Calculated properties

We ran r2SCAN+rVV10 on the reaction O-TiBr3* + H2O → O-TiBr2(OH)* + HBr (co-reactant's ligand exchange; following O-H* + TiBr4 → O-TiBr3* + HBr; the grafted Ti is bonded to one O and one OH of the surface) on hydroxylated anatase TiO2(001), with 4.7 terminal OH per nm² (1.28 nm² cell) and found that its length of the new Ti-O bond in the product is 1.77 Å. When the reaction O-H* + TiCp(NMe2)3 → O-Ti(C5H5)(NMe2)2* + HNMe2 (first ligand exchange) on α-cristobalite SiO2(101) at a hydroxyl coverage of 4.9 nm⁻² (one OH per silanol Si) (1.63 nm² surface cell) is calculated with r2SCAN+rVV10, the length of the new Ti-O bond in the product is 1.94 Å.